Computed values

Q: What does PET-MAD-S 1.6 (machine-learned potential) give for Y2Ru3Cu in R-3m (remark: without LO-TO splitting)?
A: The top zone-centre optical mode is 247 cm-1.

Q: What does SevenNet-0 (machine-learned potential) give for Rb2TlAs in Amm2 (remark: without LO-TO splitting)?
A: The top zone-centre optical mode is 129 cm-1.

Task: estimate the SG4 result for BeHg3S2Te2 in R3m (remark: without LO-TO splitting).
Answer: top zone-centre optical mode 581 cm-1

Task: estimate the r²SCAN result for Cd3BeSSe3 in P3m1 (remark: without LO-TO splitting).
Answer: top zone-centre optical mode 538 cm-1

Q: What does PET-OMat-S (machine-learned potential) give for MnFe5Al4 in P4/mmm (remark: without LO-TO splitting)?
A: The top zone-centre optical mode is 354 cm-1.

Q: What does HSE06 give for Al3Mo2Cu in P4/mmm (remark: without LO-TO splitting)?
A: The top zone-centre optical mode is 368 cm-1.

Q: What does PBEsol give for TiZnIn2 in P4/mmm (remark: without LO-TO splitting)?
A: The top zone-centre optical mode is 240 cm-1.

Q: What does MACE-MPA-0 (machine-learned potential) give for ZrCu2Pb in P6_3/mmc (remark: without LO-TO splitting)?
A: The top zone-centre optical mode is 213 cm-1.

Q: What does SevenNet-l3i5 (machine-learned potential) give for Tl3NbO4 in I-42m (remark: without LO-TO splitting)?
A: The top zone-centre optical mode is 726 cm-1.

Task: estimate the PBEsol result for InBi in Fm-3m (remark: without LO-TO splitting).
Answer: top zone-centre optical mode 97 cm-1

Task: estimate the MACE-MPA-0 (machine-learned potential) result for Ba2ScBiO6 in R-3 (remark: without LO-TO splitting).
Answer: top zone-centre optical mode 677 cm-1

Task: estimate the LDA result for L12 TiPd3 (under biaxial strain of +2.4% in the (111) plane) (remark: without LO-TO splitting).
Answer: top zone-centre optical mode 223 cm-1

Q: What does PET-OMat-S (machine-learned potential) give for CdPd5AlGa in I4mm (remark: without LO-TO splitting)?
A: The top zone-centre optical mode is 283 cm-1.

Q: What does PBEsol give for BaCa3Se4 in Cmmm (remark: without LO-TO splitting)?
A: The top zone-centre optical mode is 227 cm-1.

Q: What does SevenNet-0 (machine-learned potential) give for FePd7 in Fm-3m (remark: without LO-TO splitting)?
A: The top zone-centre optical mode is 194 cm-1.

Task: estimate the rVV10 result for C4H21NO6 in P2_1/m (remark: doubtful: the cell isn't fully relaxed; without LO-TO splitting).
Answer: top zone-centre optical mode 3313 cm-1

Task: estimate the HSE06 result for Na2AgAuS2 in P-6m2 (remark: without LO-TO splitting).
Answer: top zone-centre optical mode 225 cm-1

Task: estimate the PBEsol result for KCs3I4 in Cmmm (remark: without LO-TO splitting).
Answer: top zone-centre optical mode 90 cm-1

Q: What does PET-OMat-S (machine-learned potential) give for YAu2Sn2 in P4/nmm (remark: without LO-TO splitting)?
A: The top zone-centre optical mode is 199 cm-1.

Task: estimate the PBEsol result for TiNi6Pb in P4/mmm (remark: without LO-TO splitting).
Answer: top zone-centre optical mode 287 cm-1

Task: estimate the PET-OMat-S (machine-learned potential) result for CdHgSeTe in Pmm2 (remark: without LO-TO splitting).
Answer: top zone-centre optical mode 156 cm-1

Q: What does PET-OMat-S (machine-learned potential) give for Fe3Mn2Pt4Ni3 in P2/m (remark: not the ground state; without LO-TO splitting)?
A: The top zone-centre optical mode is 257 cm-1.

Q: What does PET-OMat-S (machine-learned potential) give for Sr2CoIn2O6 in C2/m (remark: without LO-TO splitting)?
A: The top zone-centre optical mode is 615 cm-1.

Q: What does r²SCAN+D3(BJ)-ATM give for Ge2H6O2Te in Cmcm (remark: without LO-TO splitting)?
A: The top zone-centre optical mode is 2225 cm-1.